When CsBaHgF₆ (#74) is calculated with r2SCAN shifted to the HSE06 gap, the refractive index for 589 nm light polarised parallel to the a-axis is 1.97, the real part of the refractive index for E ∥ b at 589 nm is 1.49 and the refractive index for 589 nm light polarised parallel to the c-axis is 2.12.

We ran r2SCAN+rVV10 shifted to the HSE06 gap on K2ZnSnBr6 (R3) and found that its refractive index for 589 nm light polarised normal to the c axis is 1.94 and its refractive index for 589 nm light polarised parallel to the c-axis is 1.88.

When Sc₂Te₃ (scandium(III) telluride) (#12) is calculated with r2SCAN+rVV10 shifted to the HSE06 gap, the refractive index at 589 nm normal to the ab plane is 4.16, the refractive index for 589 nm light polarised parallel to the a-axis is 4.50 and the real part of the refractive index for E ∥ b at 589 nm is 4.56.

When LaBiO2S (P21/m) is calculated with r2SCAN shifted to the HSE06 gap, the real part of the refractive index for E ∥ b at 589 nm is 2.46, the refractive index at 589 nm nearly normal to the bc plane is 2.50 and the refractive index at 3° from [001] at a wavelength of 589 nm is 2.58.

When C6H10Cl2CuN14 (P21/c) is calculated with r2SCAN+rVV10 shifted to the HSE06 gap, the refractive index at 20° from [001] at a wavelength of 589 nm is 1.65, the real part of the refractive index for E ∥ b at 589 nm is 1.78 and the principal refractive index at 589 nm (21° from a) is 1.91.

We ran r2SCAN+rVV10 shifted to the HSE06 gap on NH₄SbO₂ (#14) and found that its refractive index at 31° from [001] at a wavelength of 589 nm is 1.85, its principal refractive index at 589 nm (28° from a) is 1.99 and its real part of the refractive index for E ∥ b at 589 nm is 2.00.

When NaLi₂CuS₂ (#72) is calculated with r2SCAN shifted to the HSE06 gap, the refractive index for 589 nm light polarised parallel to the a-axis is 2.10, the real part of the refractive index for E ∥ b at 589 nm is 2.14 and the refractive index for 589 nm light polarised parallel to the c-axis is 2.11.

When Eu₂SeI₂ (#166) is calculated with r2SCAN+rVV10 shifted to the HSE06 gap, the refractive index for 589 nm light polarised normal to the c axis is 2.70 and the refractive index for 589 nm light polarised parallel to the c-axis is 2.59.

We ran r2SCAN+rVV10 shifted to the HSE06 gap on C20H26N4NiO8 (P-1) and found that its refractive index at 43° from [001] at a wavelength of 589 nm is 1.54, its index of refraction at 589 nm along a principal axis tilted 32° from b is 1.81 and its principal refractive index at 589 nm (40° from a) is 2.08.

We ran r2SCAN+rVV10 shifted to the HSE06 gap on BaSrTe₂ (#166) and found that its refractive index for 589 nm light polarised normal to the c axis is 2.51 and its refractive index for 589 nm light polarised parallel to the c-axis is 2.52.

When NaBiMoO₄(SO₄) (#82) is calculated with r2SCAN shifted to the HSE06 gap+SOC, the refractive index for 589 nm light polarised normal to the c axis is 2.14 and the refractive index for 589 nm light polarised parallel to the c-axis is 2.16.

We ran r2SCAN+rVV10 shifted to the HSE06 gap on C₁₂H₉Cl₃N₂Sn (#2) and found that its refractive index at 589 nm normal to the bc plane is 1.66, its index of refraction at 589 nm along a principal axis tilted 25° from b is 1.96 and its refractive index at 41° from [001] at a wavelength of 589 nm is 2.71.

When C₁₂H₁₇ClO₃ (#2) is calculated with r2SCAN+rVV10 shifted to the HSE06 gap, the principal refractive index at 589 nm (41° from a) is 1.62, the index of refraction at 589 nm along a principal axis tilted 22° from b is 1.65 and the refractive index at 36° from [001] at a wavelength of 589 nm is 1.68.

When DyIBr₂ (#12) is calculated with r2SCAN+rVV10 shifted to the HSE06 gap, the refractive index at 27° from [001] at a wavelength of 589 nm is 1.96, the principal refractive index at 589 nm (44° from a) is 2.02 and the real part of the refractive index for E ∥ b at 589 nm is 2.04.

When HfZr2Ni4Sb4 (I-42m) is calculated with r2SCAN shifted to the HSE06 gap, the refractive index for 589 nm light polarised normal to the c axis is 5.09 and the refractive index for 589 nm light polarised parallel to the c-axis is 5.74.

When Rb₂KAmCl₆ (#166) is calculated with r2SCAN+rVV10 shifted to the HSE06 gap, the refractive index for 589 nm light polarised normal to the c axis is 1.56 and the refractive index for 589 nm light polarised parallel to the c-axis is 1.55.

We ran r2SCAN shifted to the HSE06 gap on LaRhTiO6 (C2) and found that its principal refractive index at 589 nm (56° from a) is 2.06, its real part of the refractive index for E ∥ b at 589 nm is 2.33 and its refractive index at 31° from [001] at a wavelength of 589 nm is 2.39.

We ran r2SCAN+rVV10 shifted to the HSE06 gap on NaAuThTe3 (Cmcm) and found that its refractive index for 589 nm light polarised parallel to the a-axis is 3.83, its real part of the refractive index for E ∥ b at 589 nm is 3.41 and its refractive index for 589 nm light polarised parallel to the c-axis is 3.67.

When K₂Ni(CO₃)₂ (#166) is calculated with r2SCAN+U shifted to the HSE06 gap, the refractive index for 589 nm light polarised normal to the c axis is 1.73 and the refractive index for 589 nm light polarised parallel to the c-axis is 1.54.

When MgFeTeO₆ (#149) is calculated with r2SCAN+U shifted to the HSE06 gap, the refractive index for 589 nm light polarised normal to the c axis is 2.53 and the refractive index for 589 nm light polarised parallel to the c-axis is 2.24.

When Mg₄ZrN₄ (#2) is calculated with r2SCAN shifted to the HSE06 gap, the principal refractive index at 589 nm (27° from a) is 2.39, the index of refraction at 589 nm along a principal axis tilted 12° from b is 2.42 and the refractive index at 37° from [001] at a wavelength of 589 nm is 2.48.

We ran r2SCAN+rVV10 shifted to the HSE06 gap on K₂BaGeSe₄ (#121) and found that its refractive index for 589 nm light polarised normal to the c axis is 2.36 and its refractive index for 589 nm light polarised parallel to the c-axis is 2.42.

When Na3(CO3)F (R-3c) is calculated with r2SCAN shifted to the HSE06 gap, the refractive index for 589 nm light polarised normal to the c axis is 1.53 and the refractive index for 589 nm light polarised parallel to the c-axis is 1.41.

We ran r2SCAN+rVV10 shifted to the HSE06 gap on K₂Pb₂Te₂S (#12) and found that its refractive index at 19° from [001] at a wavelength of 589 nm is 3.03, its principal refractive index at 589 nm (46° from a) is 4.10 and its real part of the refractive index for E ∥ b at 589 nm is 4.24.